Simulation summary

Crystal; Case; Functional; Remark; E_B(F 1s) (adsorbate-free surface E_vac = 0, calibrated to one experimental line) [eV]
fluorinated wurtzite ZnO(10-10) slab, 11.9 F per nm²; "F atom (bonded to C; one of 6 alike) of intact adsorbed hexafluoroacetylacetone (enol), coverage 0.75 × 10¹⁴ cm⁻²"; PBEsol ΔSCF on r2SCAN+rVV10 geometries; "its lab check passed, but had no case like this; the surface is metastable, as it has a lower form; at best metastable, as a reacted form is lower; a bond of the surface opens"; 694.38